orthorhombic dicopper trioxide [Fdd2, orthorhombic], (0 1 0) face, 5.9 Å film; PBEsol; electron affinity χ 6.7 eV
rhombohedral La2Rh3Zn [R-3m, rhombohedral], neutral Zn antisite on the Rh site, 24-atom cell, from the pure elements; BLYP (remark: doubtful: it includes the strain energy of another functional's geometry); formation enthalpy 1.0 eV
MgTiIrRh [F-43m]; r²SCAN; lattice parameter a 6.149 Å
Hf5C4N, thin film exposing the (100) face, about 11 Å thick ({310} on the underlying cubic axes); PBEsol; D(E) averaged from about 0.2 eV below to about 0.2 eV above EF 0.138 states/eV per atom
trigonal Ta5MoN6 [P31m, trigonal], neutral N vacancy (next to 5 Ta), 36-atom cell, from the pure elements; r²SCAN; formation enthalpy 3.4 eV
trigonal KNaPH [P3m1, trigonal], (11-20) face, 9.9 Å film; MACE-MPA-0 (machine-learned potential); specific surface energy 0.4 J/m^2
monoclinic SrCa4S5 [C2/m, monoclinic], (0 1 0) face, 8.1 Å film; PBEsol; electron affinity χ 2.2 eV
monoclinic Ba2CaB2S6 [C2/m, monoclinic], (1 0 0) face, 14.9 Å film; r²SCAN; specific surface energy 0.5 J/m^2
tetragonal potassium manganese chloride [I4/mcm, tetragonal], neutral K vacancy, 30-atom cell; HSE06; computed largest energy gap near the Fermi level 2.993 eV; computed energy of the lowest unoccupied state relative to the highest occupied state 0.252 eV; total magnetization of the cell 1 μ_B; highest spin magnetic moment among all atomic sites 4.484 μ_B
Ti2PdCu2Zn2 [R-3m]; r²SCAN; ΔHf -0.3 eV atom⁻¹
DyNi2P2 [I4/mmm]; PBEsol (remark: doubtful); D(E) averaged from about 0.4 eV below to about 0.4 eV above EF 1.456 states/eV per atom
tetragonal iridium monoboride [P4/nmm, tetragonal], (1 0 0) face, 8.5 Å film; r2SCAN+SOC; workfunction 5.2 eV
MgRhSb [F-43m], (110) surface, 8.7 Å film; HSE06; D(E) averaged from about 0.2 eV below to about 0.2 eV above EF 0.420 states/eV per atom
tetragonal Fe3Co3Ni [I4mm, tetragonal]; PET-OMat-S (machine-learned potential); Hill shear modulus 52.53 GPa; isotropic Young's modulus in the Voigt–Reuss–Hill (VRH) scheme 142.6 GPa; elastic stiffness c11 297.9 GPa; elastic stiffness c12 55.17 GPa; elastic stiffness c13 134.4 GPa; elastic stiffness c33 257.3 GPa
Ta6VRu [I4/mmm]; MS-PBEl; D(E) averaged from about 0.4 eV below to about 0.4 eV above EF 0.965 states/eV per atom
monoclinic AgBrCl [P21/m, monoclinic]; LDA; D(E) averaged from about 0.2 eV below to about 0.2 eV above EF 0.719 states/eV per atom
monoclinic CsRbAg2HfSe4 [P2, monoclinic], neutral Cs vacancy, 36-atom cell, from the pure elements; mBEEF (remark: doubtful: it includes the strain energy of another functional's geometry); formation enthalpy 3.1 eV
orthorhombic MoPtNi2 [Pnma, orthorhombic]; PBEsol; D(E) averaged from about 0.4 eV below to about 0.4 eV above EF 0.794 states/eV per atom
orthorhombic WMoS2Se2 [Pmc21, orthorhombic], free-standing 2D crystal, 1 layer; LDA; ionization potential (IP) 5.7 eV
delta-AuSn [P63/mmc, hexagonal], Ge substitutional on Au, 1 in 16; r²SCAN; lattice parameter a 4.377 Å; c-axis lattice parameter 5.578 Å; mean dopant-site bond length (CN = 8) 2.876 Å; ΔV_atom/V_atom 0.463 %
SrAg2GaSi [I4mm], (100) surface, 6.7 Å film; HISS; workfunction 3.9 eV
tetragonal CuTiGe [I4/mmm, tetragonal], Ga substitutional on Ge, 1 in 18; r2SCAN+D3(BJ); D(E) averaged from about 0.4 eV below to about 0.4 eV above EF 0.412 states/eV per atom
orthorhombic CoNiGe [Pmc21, orthorhombic], (1 1 0) face, 10.0 Å film; HISS; magnetic moment per atom 0.6 Bohr magnetons per atom
monoclinic Ge5Si7 [Pm, monoclinic], C substitutional on Ge (site 1 of 5), 1 in 10; PET-OMAD-S (machine-learned potential); substitution energy E_sub 1.2 eV